First-principles data

MoC (P6̄m2, hexagonal), Os solute, rich limits set by the pure elements or spontaneous vacancies, ignoring other compounds
functional: r2SCAN meta-GGA
remark: this method missed its lab check; this route is in doubt
Q (V_C mechanism, equilibrium, Mo-rich, from the most stable site): 9.79 eV
activation energy for C-vacancy-mediated diffusion at equilibrium under C-rich conditions, referenced to the most stable site: 11.07 eV

WC (P6̄m2, hexagonal), Sn solute, rich limits set by the pure elements or spontaneous vacancies, ignoring other compounds
functional: r2SCAN meta-GGA
remark: this method missed its lab check; this route is in doubt
Q (V_C mechanism, equilibrium, W-rich, from the most stable site): 9.39 eV
activation energy for C-vacancy-mediated diffusion at equilibrium under C-rich conditions, referenced to the most stable site: 10.77 eV

HfC (Fm3̄m, cubic), Au solute, rich limits set by the pure elements or spontaneous vacancies, ignoring other compounds
functional: RPBE on r2SCAN geometries
remark: the same calculation in r2SCAN missed its lab check
Q (V_C mechanism, equilibrium, Hf-rich, from the most stable site): 3.51 eV
activation energy for C-vacancy-mediated diffusion at equilibrium under C-rich conditions, referenced to the most stable site: 4.64 eV

ZrC (Fm3̄m, cubic), Si solute, rich limits set by the pure elements or spontaneous vacancies, ignoring other compounds
functional: optB86b-vdW on r2SCAN geometries
remark: the same calculation in r2SCAN missed its lab check
Q (V_C mechanism, equilibrium, Zr-rich, from the most stable site): 2.54 eV
activation energy for C-vacancy-mediated diffusion at equilibrium under C-rich conditions, referenced to the most stable site: 3.73 eV